PBEsol run on hexagonal NbHfGe2 (P-6m2), under 5 GPa pressure finished: cell length a = 3.885 angstrom, c-axis length = 5.481 angstrom, crystal density = 9.659 g/cm³, ⟨d_NN⟩ = 2.614 angstrom, mean bond length between the Hf site and its 6 nearest neighbours = 2.658 angstrom
PBEsol run on Ce3GeN (Pm-3m) finished: formation energy per atom = -0.94 eV/atom
MACE-MPA-0+D3(BJ) (machine-learned potential) run on tetragonal Na2O8IBr (I-4m2) (remark: doubtful: it relaxed to a cell whose proportions differ from the given one's by over 8%) finished: V/N = 16.0 Å³ per atom
PBEsol run on monoclinic Pt2Ni2CoRh (Cm) finished: V/N = 12.7 Å³ per atom